{"formula": "near-interface V_O at the 4H-SiC(1-100)/SiO2 interface", "case": "2.0 Å into the amorphous SiO2 from interface 1, at a site bonded to 2 Si", "xc": "TASK", "remark": "one site in one model; a nearby site is lower; a lower state of another sort isn't counted; the carrier is trapped on other atoms nearby; the same calculation in HSE06 missed its lab check", "E_t − E_v (0/-1), 4H-SiC [eV]": 2.86}
{"formula": "interstitial carbon close to the interface of Al2O3 with the (0001) face of 4H-SiC", "case": "0.5 Å into the amorphous Al2O3 from interface 2, the C face, (000-1), of 4H-SiC against Al2O3, bonded to 1 C + 3 Si at charge +2, bonded to 2 Al + 1 C + 1 Si at charge -4", "xc": "HISS", "remark": "one site in one model; the glass itself may hold the carrier; includes a wider rearrangement of the stack; involves a charge that breaks a bond of the interface's own; not converged with the cell's size; the same calculation in HSE06 missed its lab check", "E_t − E_v (-2/-3), 4H-SiC [eV]": 3.19}